| Formula | Method | Remark | Energy change in the hop [eV] | Migration barrier [eV] |
|---|---|---|---|---|
| S hopping along Si⁰-Si³⁺-CH2(for O) at a Si(001)/SiO2 interface, model A (entry 2: Si-Si 2.33 Å, Si-O-Si 124°) | PET-MAD (a learned potential) | - | 0.854 | 2.63 |
| B hopping along Si²⁺-O-Ge(for Si⁴⁺) at a Si(001)/SiO2 interface, model B (across 21: Si-O-Si 150°) at -1.2% strain | r2SCAN (VASP, on a learned potential's structure) | - | -0.425 | 0.232 |
| elementary O diffusion step along Si⁰→Si²⁺→CH₂ (CH₂-for-O substitution) at the interface of SiO₂ with (001)-oriented silicon (model A, entry 12, 2.33 Å Si–Si bond, 138° Si–O–Si angle) | PET-MAD (a learned potential) | - | 1.22 | 3.15 |
| Ga hopping along O-Y(for Si⁴⁺)-O at a Si(110)/SiO2 interface, model C (around 2: Si-O-Si 123° and 140°) at +4.5% strain | HSE | the structure didn't stay intact | 0.217 | 0.274 |